Simulation summary

* tetragonal TaNi9Ga2 in P4/mmm: r2SCAN energy gain ΔE of the spin-spiral (SS) state vs. the lowest collinear state 0.0 meV per magnetic atom, deviation from collinearity of the nearest mutually rotated spins in the spin spiral 0.00 deg, magnitude of the spin-spiral wave vector q 0 ° per nm
* orthorhombic RbCuS in Cmcm: r2SCAN+rVV10 V/N 29.2 Å3/atom
* Ni4AlPSe4 in R3m: r2SCAN+rVV10 calculated density 5.86 g/cc, formation energy with respect to competing phases 97 meV/atom, atomisation energy per atom 4.25 eV/atom
* Cu2B2O5 in C2/m: r2SCAN+U calculated band gap E_g 2.14 eV